Relaxed structures from a DFT study of the reaction N-H* + Ge(OMe)4 → N-Ge(OMe)3* + MeOH (first ligand exchange) on β-Si3N4(0001) with 6.0 NH2 and 6.0 NH per nm²

They can include metastable forms, forms that only their symmetry keeps from distorting, and reference structures, such as a clean host or a free molecule. Many lattices were held, and may come from another functional. Learned potentials proposed many of the starting structures, and made any amorphous part.

A slab (4 C, 1 Ge, 57 H, 69 N, 4 O and 45 Si atoms), relaxed in r2SCAN+rVV10 with the first 60 atoms held:
180
Lattice="13.1581 0 0 -6.5791 11.3953 0 0 0 27.5" pbc="T T F"
H 10.907 0.976 6
H 6.859 1.361 6
H 1.971 1.461 6
H 4.328 4.775 6
H 0.28 5.159 6
H 8.55 5.26 6
H -2.251 8.573 6
H 6.859 8.958 6
H 1.971 9.058 6
H 4.546 1.866 6.36
H -0.657 2.727 6.36
H 9.268 3.005 6.359
H -2.033 5.664 6.36
H 5.922 6.525 6.36
H 2.69 6.803 6.359
H 4.546 9.463 6.36
H -0.657 10.323 6.36
H -3.89 10.602 6.359
N 8.772 0 7.197
Si 10.487 0.212 7.197
Si 7.731 1.378 7.197
Si 1.52 2.207 7.197
N -0.203 2.392 7.197
N 4.609 2.426 7.197
N 8.752 2.779 7.197
N 2.193 3.798 7.197
Si 3.908 4.011 7.197
Si 1.152 5.177 7.197
Si 8.099 6.006 7.197
N -1.97 6.225 7.197
N 6.376 6.19 7.197
N 2.173 6.577 7.197
N -4.386 7.597 7.197
Si -2.672 7.809 7.197
Si 7.731 8.975 7.197
Si 1.52 9.804 7.197
N -0.203 9.989 7.197
N 4.609 10.023 7.197
N -4.406 10.375 7.197
N 4.386 0 8.649
N 10.985 1.02 8.649
N 1.97 1.372 8.649
N 6.782 1.406 8.649
Si 5.059 1.591 8.649
Si -1.152 2.42 8.649
Si 9.251 3.586 8.649
N -2.193 3.798 8.649
N 4.406 4.818 8.649
N 0.203 5.205 8.649
N 8.549 5.171 8.649
Si -1.52 5.39 8.649
Si 5.427 6.218 8.649
Si 2.672 7.384 8.649
N 4.386 7.597 8.649
N -2.173 8.617 8.649
N 1.97 8.969 8.649
N 6.782 9.003 8.649
Si 5.059 9.188 8.649
Si -1.152 10.017 8.649
Si -3.908 11.183 8.649
N 8.772 0 10.128
Si 10.493 0.2 10.102
Si 7.739 1.389 10.1
Si 1.506 2.208 10.102
N -0.218 2.391 10.094
N 4.616 2.413 10.094
N 8.76 2.792 10.093
N 2.193 3.798 10.133
Si 3.914 3.998 10.102
Si 1.159 5.189 10.101
Si 8.085 6.007 10.101
N -1.961 6.212 10.095
N 6.36 6.191 10.095
N 2.181 6.59 10.093
N -4.386 7.597 10.133
Si -2.664 7.798 10.102
Si 7.738 8.987 10.102
Si 1.506 9.804 10.101
N -0.219 9.989 10.094
N 4.618 10.009 10.095
N -4.398 10.388 10.095
N 4.386 0 11.646
N 10.992 1 11.553
N 1.953 1.375 11.555
N 6.794 1.421 11.553
Si 5.075 1.587 11.555
Si -1.163 2.405 11.556
Si 9.247 3.601 11.553
N -2.192 3.797 11.646
N 4.414 4.8 11.556
N 0.215 5.216 11.555
N 8.531 5.175 11.555
Si -1.504 5.383 11.555
Si 5.415 6.208 11.555
Si 2.666 7.401 11.554
N 4.386 7.599 11.648
N -2.166 8.599 11.557
N 1.949 8.972 11.554
N 6.795 9.017 11.557
Si 5.074 9.186 11.558
Si -1.162 10.007 11.556
Si -3.911 11.198 11.555
N -0.155 2.418 12.935
N 4.563 2.45 12.939
N 8.757 2.726 12.935
N -2.021 6.247 12.937
N 6.422 6.224 12.937
N 2.18 6.512 12.93
N -0.157 10.025 12.937
N 4.565 10.051 12.942
N -4.4 10.319 12.938
Si 10.478 0.23 13.022
Si 7.726 1.363 13.013
Si 1.538 2.207 13.018
Si 3.899 4.023 13.017
Si 1.146 5.156 13.015
Si 8.116 6.009 13.016
Si -2.681 7.821 13.017
Si 7.725 8.96 13.018
Si 1.539 9.807 13.02
N 8.774 0.001 13.172
N 2.195 3.795 13.184
N -4.385 7.597 13.186
H 4.14 1.816 13.619
H 9.529 2.662 13.601
H -0.498 3.091 13.622
H -2.439 5.613 13.619
H 2.939 6.468 13.612
H 6.084 6.906 13.617
H 4.128 9.419 13.615
H -3.641 10.274 13.619
H -0.49 10.713 13.614
N 10.904 1.138 14.419
N 6.74 1.307 14.434
N 2.099 1.372 14.424
N 4.343 4.926 14.425
N 0.144 5.093 14.423
N 8.665 5.166 14.426
N -2.226 8.719 14.427
N 6.722 8.898 14.428
N 2.095 8.955 14.407
H 6.068 2.056 14.542
H 8.34 4.212 14.524
H 5.326 5.132 14.547
H -0.523 5.844 14.545
H 1.794 7.994 14.502
H -1.238 8.918 14.526
H 6.049 9.647 14.534
H 1.785 0.419 14.552
H 11.875 1.349 14.599
H 10.365 0.954 15.257
H 7.311 1.197 15.267
H 2.029 1.905 15.281
H 3.923 4.59 15.282
H 0.647 4.904 15.281
H 8.543 5.689 15.285
H -2.617 8.352 15.286
H 7.233 8.733 15.287
H 2.051 9.443 15.293
H -0.556 10.829 16.088
H 9.455 3.015 16.346
H 4.306 10.448 16.431
H 4.153 8.692 16.62
O 8.957 1.084 16.768
H -0.093 9.291 16.876
C -0.544 10.276 17.034
C 8.909 2.473 17.122
H 7.874 2.833 17.149
C 3.968 9.652 17.103
O 2.556 9.735 17.347
H -1.572 10.149 17.378
Ge 1.875 11.248 17.925
H 4.529 9.707 18.043
H 9.38 2.652 18.092
O 0.147 11.008 18.059
O 9.051 0.382 19.488
H 2.406 9.978 20.562
C 2.078 11.022 20.636
H 0.994 11.044 20.774
H 9.138 0.085 21.502

A slab (3 C, 1 Ge, 53 H, 69 N, 3 O and 45 Si atoms), relaxed in r2SCAN+rVV10 with the first 60 atoms held:
174
Lattice="13.1581 0 0 -6.5791 11.3953 0 0 0 27.5" pbc="T T F"
H 10.907 0.976 6
H 6.859 1.361 6
H 1.971 1.461 6
H 4.328 4.775 6
H 0.28 5.159 6
H 8.55 5.26 6
H -2.251 8.573 6
H 6.859 8.958 6
H 1.971 9.058 6
H 4.546 1.866 6.36
H -0.657 2.727 6.36
H 9.269 3.005 6.359
H -2.033 5.664 6.36
H 5.922 6.525 6.36
H 2.689 6.803 6.359
H 4.546 9.463 6.36
H -0.657 10.323 6.36
H -3.89 10.602 6.359
N 8.772 0 7.197
Si 10.487 0.212 7.197
Si 7.731 1.379 7.197
Si 1.52 2.207 7.197
N -0.203 2.392 7.197
N 4.609 2.426 7.197
N 8.752 2.779 7.197
N 2.193 3.798 7.197
Si 3.908 4.011 7.197
Si 1.152 5.177 7.197
Si 8.099 6.006 7.197
N -1.97 6.225 7.197
N 6.376 6.191 7.197
N 2.173 6.577 7.197
N -4.386 7.597 7.197
Si -2.672 7.809 7.197
Si 7.731 8.975 7.197
Si 1.52 9.804 7.197
N -0.203 9.989 7.197
N 4.609 10.023 7.197
N -4.406 10.375 7.197
N 4.386 0 8.649
N 10.985 1.02 8.649
N 1.97 1.372 8.649
N 6.783 1.406 8.649
Si 5.059 1.591 8.649
Si -1.152 2.42 8.649
Si 9.251 3.586 8.649
N -2.193 3.799 8.649
N 4.406 4.818 8.649
N 0.203 5.205 8.649
N 8.549 5.171 8.649
Si -1.52 5.389 8.649
Si 5.427 6.218 8.649
Si 2.672 7.384 8.649
N 4.386 7.597 8.649
N -2.173 8.617 8.649
N 1.97 8.969 8.649
N 6.782 9.003 8.649
Si 5.059 9.188 8.649
Si -1.152 10.017 8.649
Si -3.908 11.183 8.649
Si 10.492 0.201 10.101
Si 7.739 1.391 10.103
Si 1.506 2.208 10.101
N -0.218 2.393 10.092
N 4.619 2.413 10.095
N 8.76 2.792 10.094
N 2.193 3.799 10.132
Si 3.915 3.998 10.101
Si 1.159 5.19 10.101
Si 8.086 6.006 10.102
N -1.96 6.213 10.093
N 6.36 6.191 10.094
N 2.182 6.591 10.095
N -4.386 7.596 10.131
Si -2.665 7.797 10.1
Si 7.738 8.987 10.102
Si 1.504 9.804 10.099
N -0.22 9.988 10.093
N 4.616 10.009 10.095
N -4.4 10.389 10.094
N 2.192 11.393 10.133
N 10.989 1.006 11.55
N 4.383 0.001 11.643
N 1.953 1.377 11.554
N 6.798 1.418 11.557
Si 5.08 1.586 11.556
Si -1.164 2.41 11.551
Si 9.246 3.6 11.558
N -2.193 3.8 11.644
N 4.411 4.802 11.555
N 0.217 5.225 11.556
N 8.53 5.174 11.556
Si -1.505 5.387 11.555
Si 5.418 6.207 11.555
Si 2.671 7.4 11.554
N -2.169 8.601 11.554
N 1.947 8.969 11.556
N 6.795 9.015 11.556
Si 5.076 9.187 11.557
Si -1.167 10.008 11.551
Si -3.914 11.199 11.555
N 4.387 7.598 11.651
N -0.152 2.433 12.927
N 4.566 2.449 12.936
N 8.755 2.726 12.939
N 6.421 6.218 12.938
N -2.021 6.251 12.935
N 2.19 6.513 12.943
N -0.161 10.033 12.929
N 4.568 10.061 12.934
N -4.408 10.324 12.938
Si 10.483 0.241 13.022
Si 7.722 1.367 13.029
Si 1.539 2.208 13.016
Si 3.903 4.019 13.015
Si 1.145 5.154 13.017
Si 8.117 6.007 13.019
Si -2.687 7.824 13.015
Si 7.719 8.963 13.023
Si 1.53 9.823 13.005
N 8.777 0 13.191
N 2.198 3.797 13.184
N 8.768 7.599 13.182
H 4.162 1.816 13.627
H 9.513 2.668 13.623
H -0.494 3.111 13.609
H -2.445 5.618 13.615
H 2.982 6.409 13.583
H 6.086 6.906 13.614
H -3.653 10.283 13.624
H -0.495 10.725 13.602
H 4.241 9.436 13.667
H 1.798 7.92 14.314
N 10.92 1.171 14.407
N 6.731 1.283 14.432
N 2.093 1.374 14.425
N 4.346 4.926 14.421
N 0.141 5.091 14.418
N 8.682 5.178 14.424
N -2.23 8.724 14.419
N 1.987 8.919 14.408
N 6.724 8.882 14.434
H 11.907 1.383 14.489
H 5.331 5.131 14.535
H -1.24 8.909 14.525
H 1.772 0.424 14.556
H 6.081 2.035 14.61
H 8.389 4.219 14.558
H -0.538 5.828 14.555
H 6.065 9.622 14.635
H 10.585 0.722 15.253
H 7.209 0.967 15.27
H 2.024 1.909 15.28
H 3.942 4.571 15.279
H 0.606 4.84 15.28
H 8.625 5.709 15.282
H -2.631 8.376 15.281
H 7.211 8.588 15.27
H 2.268 6.44 16.053
Ge 2.21 9.49 16.083
H -0.81 10.502 16.102
O 3.845 10.153 16.242
H 3.779 7.147 16.667
O 1.171 10.776 16.71
C 2.724 6.957 16.909
C -0.192 10.461 17.006
O 2.023 8.153 17.233
H -0.287 9.475 17.474
C 4.224 10.655 17.523
H 5.288 10.901 17.476
H -0.555 11.217 17.707
H 10.239 0.163 17.78
H 2.677 6.299 17.781
H 4.067 9.908 18.311

A slab (3 C, 1 Ge, 53 H, 69 N, 3 O and 45 Si atoms), relaxed in r2SCAN+rVV10 with the first 60 atoms held:
174
Lattice="13.1581 0 0 -6.5791 11.3953 0 0 0 27.5" pbc="T T F"
H 10.907 0.976 6
H 6.859 1.361 6
H 1.971 1.461 6
H 4.328 4.775 6
H 0.28 5.159 6
H 8.55 5.26 6
H -2.251 8.573 6
H 6.859 8.958 6
H 1.971 9.058 6
H 4.546 1.866 6.36
H -0.657 2.727 6.36
H 9.269 3.005 6.359
H -2.033 5.664 6.36
H 5.922 6.525 6.36
H 2.689 6.803 6.359
H 4.546 9.463 6.36
H -0.657 10.323 6.36
H -3.89 10.602 6.359
N 8.772 0 7.197
Si 10.487 0.212 7.197
Si 7.731 1.379 7.197
Si 1.52 2.207 7.197
N -0.203 2.392 7.197
N 4.609 2.426 7.197
N 8.752 2.779 7.197
N 2.193 3.798 7.197
Si 3.908 4.011 7.197
Si 1.152 5.177 7.197
Si 8.099 6.006 7.197
N -1.97 6.225 7.197
N 6.376 6.191 7.197
N 2.173 6.577 7.197
N -4.386 7.597 7.197
Si -2.672 7.809 7.197
Si 7.731 8.975 7.197
Si 1.52 9.804 7.197
N -0.203 9.989 7.197
N 4.609 10.023 7.197
N -4.406 10.375 7.197
N 4.386 0 8.649
N 10.985 1.02 8.649
N 1.97 1.372 8.649
N 6.783 1.406 8.649
Si 5.059 1.591 8.649
Si -1.152 2.42 8.649
Si 9.251 3.586 8.649
N -2.193 3.799 8.649
N 4.406 4.818 8.649
N 0.203 5.205 8.649
N 8.549 5.171 8.649
Si -1.52 5.389 8.649
Si 5.427 6.218 8.649
Si 2.672 7.384 8.649
N 4.386 7.597 8.649
N -2.173 8.617 8.649
N 1.97 8.969 8.649
N 6.782 9.003 8.649
Si 5.059 9.188 8.649
Si -1.152 10.017 8.649
Si -3.908 11.183 8.649
Si 10.493 0.201 10.101
Si 7.739 1.391 10.103
Si 1.506 2.208 10.101
N -0.218 2.394 10.092
N 4.619 2.413 10.095
N 8.76 2.792 10.094
N 2.193 3.799 10.132
Si 3.915 3.998 10.101
Si 1.159 5.189 10.101
Si 8.086 6.006 10.102
N -1.96 6.213 10.093
N 6.361 6.19 10.094
N 2.183 6.59 10.094
N -4.386 7.597 10.13
Si -2.665 7.797 10.101
Si 7.738 8.987 10.102
Si 1.504 9.804 10.099
N -0.22 9.988 10.092
N 4.616 10.009 10.095
N -4.4 10.389 10.094
N 2.193 11.393 10.133
N 4.383 0.001 11.643
N 10.989 1.006 11.55
N 1.952 1.377 11.554
N 6.799 1.418 11.558
Si 5.08 1.585 11.556
Si -1.164 2.411 11.551
Si 9.246 3.601 11.558
N -2.193 3.8 11.644
N 4.412 4.801 11.555
N 0.217 5.225 11.556
N 8.531 5.175 11.556
Si -1.505 5.387 11.555
Si 5.419 6.207 11.555
Si 2.671 7.4 11.553
N -2.169 8.601 11.554
N 1.947 8.969 11.555
N 6.795 9.015 11.556
Si 5.076 9.187 11.556
Si -1.167 10.008 11.551
Si -3.914 11.199 11.555
N 4.388 7.598 11.65
N -0.152 2.435 12.927
N 4.568 2.449 12.938
N 8.755 2.725 12.939
N 6.422 6.219 12.938
N -2.021 6.252 12.936
N 2.192 6.513 12.942
N -0.16 10.033 12.928
N 4.567 10.06 12.933
N -4.408 10.324 12.938
Si 10.484 0.24 13.022
Si 7.723 1.367 13.029
Si 1.539 2.209 13.016
Si 3.904 4.018 13.015
Si 1.146 5.154 13.016
Si 8.117 6.008 13.019
Si -2.686 7.825 13.016
Si 7.719 8.963 13.024
Si 1.531 9.823 13.004
N 8.778 -0.001 13.19
N 2.199 3.797 13.183
N 8.768 7.6 13.183
H 4.163 1.815 13.628
H 9.513 2.668 13.624
H -0.492 3.116 13.607
H -2.446 5.618 13.615
H 2.984 6.407 13.581
H 6.087 6.907 13.614
H -3.652 10.282 13.624
H -0.494 10.724 13.603
H 4.244 9.435 13.666
H 1.802 7.916 14.306
N 10.923 1.167 14.407
N 6.735 1.28 14.435
N 2.092 1.375 14.425
N 4.347 4.926 14.421
N 0.142 5.092 14.418
N 8.682 5.177 14.423
N -2.229 8.726 14.419
N 1.987 8.916 14.404
N 6.722 8.883 14.433
H 11.909 1.389 14.478
H 5.332 5.13 14.536
H -1.24 8.913 14.526
H 1.771 0.425 14.556
H 6.086 2.032 14.615
H 8.39 4.218 14.557
H -0.537 5.829 14.553
H 6.057 9.62 14.626
H 10.602 0.716 15.257
H 7.223 0.973 15.27
H 2.017 1.911 15.28
H 3.943 4.571 15.279
H 0.608 4.845 15.28
H 8.629 5.708 15.283
H -2.631 8.381 15.282
H 7.209 8.601 15.274
H 2.298 6.429 16.049
Ge 2.245 9.476 16.077
H -0.758 10.544 16.106
O 3.895 10.106 16.216
H 3.804 7.129 16.676
O 1.228 10.775 16.714
C 2.747 6.943 16.909
C -0.137 10.466 17.006
O 2.048 8.142 17.228
H -0.243 9.466 17.441
H 5.394 10.778 17.426
C 4.341 10.498 17.514
H -0.491 11.201 17.733
H 2.689 6.285 17.78
H 3.774 11.356 17.891
H 4.252 9.676 18.233

A slab (3 C, 1 Ge, 53 H, 69 N, 3 O and 45 Si atoms), relaxed in r2SCAN+rVV10 with the first 60 atoms held:
174
Lattice="13.1581 0 0 -6.5791 11.3953 0 0 0 27.5" pbc="T T F"
H 10.907 0.976 6
H 6.859 1.361 6
H 1.971 1.461 6
H 4.328 4.775 6
H 0.28 5.159 6
H 8.55 5.26 6
H -2.251 8.573 6
H 6.859 8.958 6
H 1.971 9.058 6
H 4.546 1.866 6.36
H -0.657 2.727 6.36
H 9.269 3.005 6.359
H -2.033 5.664 6.36
H 5.922 6.525 6.36
H 2.689 6.803 6.359
H 4.546 9.463 6.36
H -0.657 10.323 6.36
H -3.89 10.602 6.359
N 8.772 0 7.197
Si 10.487 0.212 7.197
Si 7.731 1.379 7.197
Si 1.52 2.207 7.197
N -0.203 2.392 7.197
N 4.609 2.426 7.197
N 8.752 2.779 7.197
N 2.193 3.798 7.197
Si 3.908 4.011 7.197
Si 1.152 5.177 7.197
Si 8.099 6.006 7.197
N -1.97 6.225 7.197
N 6.376 6.191 7.197
N 2.173 6.577 7.197
N -4.386 7.597 7.197
Si -2.672 7.809 7.197
Si 7.731 8.975 7.197
Si 1.52 9.804 7.197
N -0.203 9.989 7.197
N 4.609 10.023 7.197
N -4.406 10.375 7.197
N 4.386 0 8.649
N 10.985 1.02 8.649
N 1.97 1.372 8.649
N 6.783 1.406 8.649
Si 5.059 1.591 8.649
Si -1.152 2.42 8.649
Si 9.251 3.586 8.649
N -2.193 3.799 8.649
N 4.406 4.818 8.649
N 0.203 5.205 8.649
N 8.549 5.171 8.649
Si -1.52 5.389 8.649
Si 5.427 6.218 8.649
Si 2.672 7.384 8.649
N 4.386 7.597 8.649
N -2.173 8.617 8.649
N 1.97 8.969 8.649
N 6.782 9.003 8.649
Si 5.059 9.188 8.649
Si -1.152 10.017 8.649
Si -3.908 11.183 8.649
Si 10.492 0.201 10.101
Si 7.738 1.39 10.103
Si 1.505 2.208 10.101
N -0.219 2.393 10.093
N 4.619 2.413 10.095
N 8.761 2.791 10.094
N 2.193 3.799 10.131
Si 3.914 3.998 10.101
Si 1.159 5.189 10.101
Si 8.086 6.006 10.101
N -1.961 6.212 10.094
N 6.361 6.19 10.093
N 2.182 6.59 10.094
N -4.385 7.596 10.13
Si -2.664 7.797 10.101
Si 7.739 8.986 10.101
Si 1.504 9.803 10.1
N -0.22 9.988 10.092
N 4.617 10.01 10.095
N -4.399 10.389 10.094
N 2.192 11.393 10.132
N 4.383 0.003 11.644
N 10.987 1.005 11.553
N 1.952 1.378 11.555
N 6.799 1.419 11.556
Si 5.081 1.588 11.557
Si -1.164 2.409 11.554
Si 9.244 3.599 11.558
N -2.194 3.799 11.647
N 4.411 4.802 11.554
N 0.215 5.225 11.556
N 8.532 5.174 11.555
Si -1.507 5.386 11.556
Si 5.419 6.206 11.554
Si 2.672 7.399 11.553
N 4.389 7.597 11.649
N -2.169 8.601 11.555
N 1.945 8.967 11.557
N 6.796 9.013 11.554
Si 5.078 9.185 11.554
Si -1.168 10.009 11.551
Si -3.914 11.2 11.555
N -0.155 2.428 12.931
N 4.569 2.455 12.938
N 8.751 2.723 12.94
N 6.424 6.218 12.936
N -2.02 6.252 12.938
N 2.195 6.513 12.943
N -0.164 10.03 12.929
N 4.572 10.059 12.93
N -4.409 10.325 12.938
Si 10.48 0.234 13.022
Si 7.719 1.364 13.032
Si 1.538 2.209 13.017
Si 3.901 4.021 13.015
Si 1.145 5.156 13.015
Si 8.119 6.008 13.017
Si -2.682 7.827 13.019
Si 7.722 8.962 13.019
Si 1.526 9.821 13.006
N 2.196 3.798 13.181
N -4.387 7.599 13.183
N 2.196 11.391 13.184
H 4.168 1.821 13.629
H 9.504 2.674 13.629
H -0.497 3.101 13.618
H -2.453 5.618 13.612
H 2.994 6.388 13.572
H 6.087 6.904 13.614
H -3.652 10.282 13.622
H -0.499 10.717 13.607
H 4.271 9.433 13.671
H 1.868 7.902 14.281
N 10.922 1.141 14.422
N 6.731 1.27 14.429
N 2.095 1.378 14.426
N 4.333 4.943 14.415
N 0.141 5.095 14.419
N 8.683 5.175 14.422
N -2.237 8.73 14.423
N 1.973 8.912 14.408
N 6.726 8.882 14.431
H 11.911 1.343 14.509
H 5.316 5.146 14.548
H -0.551 5.823 14.532
H 1.777 0.428 14.559
H 6.071 2.001 14.642
H 8.381 4.219 14.556
H -1.259 8.955 14.552
H 6.072 9.628 14.629
H 7.145 0.829 15.243
H 10.576 0.721 15.278
H 2.023 1.916 15.28
H 3.899 4.63 15.273
H 0.627 4.895 15.283
H 8.632 5.707 15.28
H -2.665 8.414 15.284
H 7.22 8.599 15.267
Ge 2.396 9.425 16.053
O 4.1 9.868 16.268
H 0.419 7.245 16.404
O 1.458 10.861 16.516
H 5.013 8.161 17.058
O 2.113 8.145 17.247
C 0.767 7.686 17.347
C 4.877 9.226 17.277
H 5.854 9.716 17.289
H 0.081 8.497 17.626
H 9.399 0.483 17.734
C 8.385 0.068 17.76
H 7.677 0.879 17.944
H 0.738 6.921 18.126
H 4.419 9.321 18.267
H 1.741 10.745 18.587

A slab (3 C, 1 Ge, 53 H, 69 N, 3 O and 45 Si atoms), relaxed in r2SCAN+rVV10 with the first 60 atoms held:
174
Lattice="13.1581 0 0 -6.5791 11.3953 0 0 0 27.5" pbc="T T F"
H 10.907 0.976 6
H 6.859 1.361 6
H 1.971 1.461 6
H 4.328 4.775 6
H 0.28 5.159 6
H 8.55 5.26 6
H -2.251 8.573 6
H 6.859 8.958 6
H 1.971 9.058 6
H 4.546 1.866 6.36
H -0.657 2.727 6.36
H 9.268 3.005 6.359
H -2.033 5.664 6.36
H 5.922 6.525 6.36
H 2.69 6.803 6.359
H 4.546 9.463 6.36
H -0.657 10.323 6.36
H -3.89 10.602 6.359
N 8.772 0 7.197
Si 10.487 0.212 7.197
Si 7.731 1.378 7.197
Si 1.52 2.207 7.197
N -0.203 2.392 7.197
N 4.609 2.426 7.197
N 8.752 2.779 7.197
N 2.193 3.798 7.197
Si 3.908 4.011 7.197
Si 1.152 5.177 7.197
Si 8.099 6.006 7.197
N -1.97 6.225 7.197
N 6.376 6.19 7.197
N 2.173 6.577 7.197
N -4.386 7.597 7.197
Si -2.672 7.809 7.197
Si 7.731 8.975 7.197
Si 1.52 9.804 7.197
N -0.203 9.989 7.197
N 4.609 10.023 7.197
N -4.406 10.375 7.197
N 4.386 0 8.649
N 10.985 1.02 8.649
N 1.97 1.372 8.649
N 6.782 1.406 8.649
Si 5.059 1.591 8.649
Si -1.152 2.42 8.649
Si 9.251 3.586 8.649
N -2.193 3.798 8.649
N 4.406 4.818 8.649
N 0.203 5.205 8.649
N 8.549 5.171 8.649
Si -1.52 5.39 8.649
Si 5.427 6.218 8.649
Si 2.672 7.384 8.649
N 4.386 7.597 8.649
N -2.173 8.617 8.649
N 1.97 8.969 8.649
N 6.782 9.003 8.649
Si 5.059 9.188 8.649
Si -1.152 10.017 8.649
Si -3.908 11.183 8.649
Si 10.491 0.201 10.101
Si 7.738 1.39 10.102
Si 1.505 2.208 10.102
N -0.219 2.394 10.095
N 4.617 2.413 10.095
N 8.761 2.792 10.094
N 2.192 3.8 10.131
Si 3.913 3.998 10.101
Si 1.158 5.189 10.102
Si 8.086 6.007 10.101
N -1.961 6.212 10.095
N 6.36 6.19 10.095
N 2.182 6.59 10.095
N -4.385 7.597 10.13
Si -2.664 7.797 10.101
Si 7.74 8.987 10.1
Si 1.505 9.804 10.1
N -0.219 9.987 10.093
N 4.615 10.009 10.095
N -4.399 10.389 10.094
N 2.192 11.393 10.127
N 4.384 0.002 11.644
N 10.988 1.005 11.551
N 1.953 1.378 11.555
N 6.796 1.42 11.553
Si 5.078 1.587 11.556
Si -1.164 2.408 11.557
Si 9.245 3.6 11.557
N -2.194 3.799 11.649
N 4.41 4.801 11.555
N 0.215 5.223 11.558
N 8.531 5.175 11.555
Si -1.507 5.386 11.557
Si 5.418 6.205 11.556
Si 2.67 7.399 11.556
N -2.168 8.601 11.554
N 1.948 8.968 11.558
N 6.796 9.012 11.553
Si 5.078 9.185 11.554
Si -1.166 10.008 11.553
Si -3.913 11.201 11.554
N 4.388 7.598 11.654
N -0.159 2.412 12.937
N 4.57 2.451 12.94
N 8.746 2.73 12.94
N 6.421 6.215 12.94
N -2.021 6.253 12.939
N 2.189 6.515 12.946
N -0.161 10.026 12.933
N 4.578 10.062 12.932
N -4.408 10.326 12.935
Si 10.48 0.235 13.019
Si 7.719 1.365 13.023
Si 1.535 2.205 13.02
Si 3.899 4.017 13.014
Si 1.143 5.154 13.019
Si 8.117 6.007 13.017
Si -2.686 7.827 13.016
Si 7.722 8.965 13.017
Si 1.532 9.826 13.006
N 8.775 0.002 13.157
N 2.194 3.796 13.18
N 8.768 7.598 13.178
H 4.163 1.817 13.628
H 9.505 2.676 13.623
H -0.511 3.066 13.637
H -2.457 5.619 13.612
H 2.983 6.4 13.581
H 6.09 6.908 13.613
H -3.652 10.28 13.62
H -0.49 10.721 13.607
H 4.258 9.43 13.662
H 1.833 7.933 14.311
N 10.884 1.126 14.436
N 6.739 1.259 14.432
N 2.099 1.377 14.427
N 4.338 4.931 14.419
N 0.141 5.096 14.423
N 8.683 5.178 14.423
N -2.247 8.739 14.415
N 1.997 8.938 14.417
N 6.732 8.884 14.43
H 5.324 5.121 14.541
H -0.556 5.822 14.526
H -1.27 8.972 14.53
H 1.781 0.426 14.563
H 11.86 1.291 14.639
H 6.084 1.998 14.636
H 8.382 4.223 14.56
H 6.086 9.633 14.639
H 10.367 0.823 15.255
H 7.232 0.917 15.251
H 2.027 1.915 15.282
H 3.919 4.591 15.276
H 0.63 4.918 15.291
H 8.637 5.713 15.28
H -2.659 8.416 15.281
H 7.233 8.599 15.261
H 4.502 7.343 15.746
H -0.035 7.662 16.145
Ge 2.403 9.432 16.082
O 2.074 11.151 16.364
O 4.099 9.24 16.547
C 4.553 7.894 16.694
H 5.598 7.933 17.011
H -0.407 9.172 17.011
C 0.152 8.227 17.067
O 1.541 8.443 17.28
H 3.972 7.36 17.454
C 8.902 0.229 17.691
H 8.649 1.292 17.707
H -0.227 7.65 17.914
H 9.955 0.106 17.965
H 1.704 11.098 18.426
